Computed values

formula; space group; method; remark; mean atomic volume [Å^3/atom]
NiAgZn4; C2/m, No. 12; PET-OMat-S (machine-learned potential); -; 14
Na2SeS; P63mc; DFT-PBEsol; -; 23
YPdGe2; P21/m, No. 11; DFT-PBEsol; doubtful: it relaxed to a cell whose proportions differ from the given one's by over 8%; 19
Au4AgSn; C2/m, No. 12; DFT-PBEsol; -; 18
SnTeS4; P2/m; HSE06+D3; -; 24
Ga2SeS; P2/m; r2SCAN+D4; -; 23
CsLiTeBr6; P312; SevenNet-l3i5+D3(BJ) (machine-learned potential); -; 38
ordered CdGa4P4Se0.5S0.5; Pm, No. 6; DFT-PBEsol; -; 21
ordered InP0.5As0.5; Pmn21, No. 31; DFT-r2SCAN; -; 27
ordered PbS0.2Se0.4Te0.4; I4mm, No. 107; DFT-HSE06; -; 31
ordered K0.5Na0.5H; P4/mmm, No. 123; CHGNet 0.3.0 (machine-learned potential); -; 19
ordered Sr0.5Ca0.5ZnSn; C2/m, No. 12; DFT-PBEsol; -; 25